orthorhombic WVO4 (#65), (010) in-plane biaxial strain of -1% by GGA-PBE => longest distance from O to its first shell of neighbours 2.025 Å, strain normal to the (010) plane 0.371 %
orthorhombic Pb2TiSnO6 (#25) by GGA-PBEsol => longest distance from O to its first shell of neighbours 2.140 Å
monoclinic Li2TeO3 (#9), (100) in-plane biaxial strain of +0.5% by DFT-LDA => longest distance from O to its first shell of neighbours 2.234 Å, strain normal to the (100) plane -0.404 %
orthorhombic MgCoO2 (#31) by GGA-PBEsol => longest distance from O to its first shell of neighbours 1.974 Å
brookite TiO2 (#61), (001) in-plane biaxial strain of +1% by GGA-PBEsol => longest distance from O to its first shell of neighbours 2.057 Å
orthorhombic ordered Hf0.25Zr0.75O2 (#38), (010) in-plane biaxial strain of +0.5% by r2SCAN meta-GGA => longest distance from O to its first shell of neighbours 2.629 Å, strain normal to the (010) plane -0.380 %
monoclinic TiSiO4 (#13), at 4 gigapascals by GGA-PBEsol => longest distance from O to its first shell of neighbours 1.928 Å, change in volume -1.926 %
orthorhombic FeOF (#31), (001) in-plane biaxial strain of -2.4% by r2SCAN meta-GGA => longest distance from O to its first shell of neighbours 1.897 Å, strain normal to the (001) plane 3.077 %
MgZn2O3 (Imm2) by GGA-PBEsol => longest distance from O to its first shell of neighbours 1.981 Å
monoclinic Mg5Zn2O7 (#12), [010] axis strained uniaxially by +3% by r2SCAN meta-GGA => longest distance from O to its first shell of neighbours 2.174 Å, mean transverse strain -0.776 %
orthorhombic CaFe2O4 (#63) by GGA-PBEsol => longest distance from O to its first shell of neighbours 2.087 Å
Ti2SO (Imm2), +1% uniaxial strain along [100] by GGA-PBEsol => longest distance from O to its first shell of neighbours 2.209 Å, mean transverse strain -0.295 %
orthorhombic SnWO5 (#38) by GGA-PBEsol => longest distance from O to its first shell of neighbours 2.066 Å
orthorhombic Fe3O5 (#38) by GGA-PBE => longest distance from O to its first shell of neighbours 2.115 Å
orthorhombic IrWO5 (#38), [010] axis strained uniaxially by -2% by r2SCAN meta-GGA => longest distance from O to its first shell of neighbours 2.071 Å, mean transverse strain 0.372 %
orthorhombic Sr2Mn2O5 (#55), (010) in-plane biaxial strain of +1.5% by r2SCAN meta-GGA (remark: not the ground state) => longest distance from O to its first shell of neighbours 2.030 Å, strain normal to the (010) plane -1.294 %
orthorhombic HfVO4 (#65), [100] axis strained uniaxially by +0.8% by GGA-PBEsol => longest distance from O to its first shell of neighbours 2.085 Å, mean transverse strain -0.166 %
orthorhombic ScSn2BiO6 (#44) by GGA-PBE => longest distance from O to its first shell of neighbours 2.209 Å
orthorhombic CuGaO2 (#36), (001) in-plane biaxial strain of +0.75% by rev-vdW-DF2 => longest distance from O to its first shell of neighbours 2.174 Å, strain normal to the (001) plane -1.269 %
orthorhombic-I HfO2 (Pbca) by GGA-PBEsol => longest distance from O to its first shell of neighbours 2.207 Å
Zr3Nb2O10 (C2/m), -2.4% uniaxial strain along [100] by GGA-PBEsol => longest distance from O to its first shell of neighbours 2.574 Å, mean transverse strain 0.971 %
BaMgTe2O7 (Ama2), -1.5% uniaxial strain along [100] by r2SCAN meta-GGA => longest distance from O to its first shell of neighbours 2.036 Å, mean transverse strain 0.507 %
orthorhombic ordered Ba0.5Sr0.5ZrO3 (#38), (001) in-plane biaxial strain of -1% by GGA-PBEsol => longest distance from O to its first shell of neighbours 2.110 Å, strain normal to the (001) plane 0.789 %
orthorhombic TiGeO4 (#65), at 7.5 gigapascals by GGA-PBEsol => longest distance from O to its first shell of neighbours 1.957 Å, change in volume -3.051 %